{"formula": "HfN", "sg": "P63/mmc", "xc": "revPBE", "remark": "doubtful", "Fermi velocity averaged over the Fermi surface [10⁵ m/s]": 4.939}
{"formula": "ordered Hf0.5Ti0.5Si", "sg": "Cmmm", "xc": "DFT-LDA", "remark": "doubtful", "Fermi velocity averaged over the Fermi surface [10⁵ m/s]": 4.306}
{"formula": "hcp Co", "case": "-0.8% biaxial strain in the (0001) plane", "xc": "WC", "remark": "doubtful", "Fermi velocity averaged over the Fermi surface [10⁵ m/s]": 3.579}
{"formula": "ZnAuAg2", "sg": "Pmm2", "xc": "DFT (PBE)", "remark": "doubtful", "Fermi velocity averaged over the Fermi surface [10⁵ m/s]": 10.38}
{"formula": "ordered Sn0.5Ge0.5", "sg": "P63/mmc", "xc": "DFT (PBE)", "Fermi velocity averaged over the Fermi surface [10⁵ m/s]": 9.269, "shear modulus (VRH average) [GPa]": 15.62, "E_Hill [GPa]": 42.26, "total-energy difference E − E_P3m1 [meV per atom]": 126.8, "Voigt-Reuss-Hill Poisson ratio ν_VRH": 0.352, "isotropic aggregate V_P [km/s]": 3.285}
{"formula": "FeIr3", "sg": "Pm-3m", "xc": "DFT (PBE)", "remark": "not the ground state; doubtful", "Fermi velocity averaged over the Fermi surface [10⁵ m/s]": 2.987}
{"formula": "NaCl-type AgF", "xc": "DFT-LDA", "Fermi velocity averaged over the Fermi surface [10⁵ m/s]": 2.161}
{"formula": "LaReZn2", "sg": "P4/mmm", "xc": "r2SCAN meta-GGA", "Fermi velocity averaged over the Fermi surface [10⁵ m/s]": 3.289}
{"formula": "Cu3Si", "sg": "P-6m2", "xc": "PBEsol+D3", "remark": "doubtful", "Fermi velocity averaged over the Fermi surface [10⁵ m/s]": 7.685}
{"formula": "NiCu2", "sg": "I4/mmm", "case": "on the lattice of PtCu2", "xc": "DFT (PBE)", "Fermi velocity averaged over the Fermi surface [10⁵ m/s]": 4.101}
{"formula": "TiWN2", "sg": "P4/mmm", "case": "on the lattice of TiNbN2", "xc": "DFT (PBEsol)", "remark": "doubtful", "Fermi velocity averaged over the Fermi surface [10⁵ m/s]": 6.201}
{"formula": "GdScTe2", "sg": "R-3m", "case": "+1.6% uniaxial strain along [1-100], other dimensions held", "xc": "DFT (PBE)", "Fermi velocity averaged over the Fermi surface [10⁵ m/s]": 2.909, "maximum local spin moment [μ_B]": 6.836}
{"formula": "Ta2ZnSn", "sg": "Pmmm", "case": "-0.8% biaxial strain in the (001) plane", "xc": "DFT (PBE)", "remark": "doubtful", "Fermi velocity averaged over the Fermi surface [10⁵ m/s]": 4.341}
{"formula": "AgGaO2", "sg": "R3m", "xc": "PW91", "Fermi velocity averaged over the Fermi surface [10⁵ m/s]": 1.282}
{"formula": "InAlAsN", "sg": "Pmm2", "case": "+0.75% biaxial strain in the (001) plane", "xc": "DFT (PBE)", "Fermi velocity averaged over the Fermi surface [10⁵ m/s]": 7.387, "elastic strain energy [meV per atom]": 0.716, "⟨σ_∥⟩ (tension positive) [GPa]": 0.916}
{"formula": "Nb2CN", "sg": "P4/mmm", "case": "+4.5% shear strain between [001] and [110]", "xc": "DFT (PBE)", "Fermi velocity averaged over the Fermi surface [10⁵ m/s]": 7.535, "elastic strain energy [meV per atom]": 9.472, "τ [GPa]": 6.169}
{"formula": "ZrMoN2", "sg": "P-6m2", "case": "+1% biaxial strain in the (10-10) plane", "xc": "r2SCAN+rVV10", "remark": "doubtful", "Fermi velocity averaged over the Fermi surface [10⁵ m/s]": 2.468}
{"formula": "SrCuOS", "sg": "Pmmm", "xc": "BLYP", "Fermi velocity averaged over the Fermi surface [10⁵ m/s]": 5.336}
{"formula": "nickeline (NiAs)", "sg": "P63/mmc", "case": "started as P63/mmc", "xc": "revPBE", "remark": "doubtful", "Fermi velocity averaged over the Fermi surface [10⁵ m/s]": 4.969}
{"formula": "Ti2SiV", "sg": "P4/mmm", "xc": "DFT (PBEsol)", "remark": "doubtful", "Fermi velocity averaged over the Fermi surface [10⁵ m/s]": 2.221}
{"formula": "ordered Hf0.5Zr0.5N", "sg": "P-6m2", "xc": "DFT-LDA", "remark": "doubtful", "Fermi velocity averaged over the Fermi surface [10⁵ m/s]": 4.650}
{"formula": "RhCo", "sg": "P-6m2", "xc": "DFT (PBE)", "Fermi velocity averaged over the Fermi surface [10⁵ m/s]": 3.523, "spin polarization near the Fermi level [%]": -20.66, "shear modulus (VRH average) [GPa]": 111.3, "E_Hill [GPa]": 285.2, "single-crystal elastic constant C11 [GPa]": 383.3, "single-crystal elastic constant C12 [GPa]": 148.1}
{"formula": "L12 Ni3Ge", "sg": "Pm-3m", "case": "on the lattice of Ni3Si", "xc": "DFT (PBE)", "Fermi velocity averaged over the Fermi surface [10⁵ m/s]": 1.646, "maximum local spin moment [μ_B]": 0.000, "polarization-averaged intraband plasma energy [eV]": 1.823, "directionally averaged resistivity–mean free path product [10⁻¹⁶ Ω m²]": 24.85}
{"formula": "Ga2Ir", "sg": "P4/mmm", "xc": "DFT-LDA", "remark": "doubtful", "Fermi velocity averaged over the Fermi surface [10⁵ m/s]": 7.033}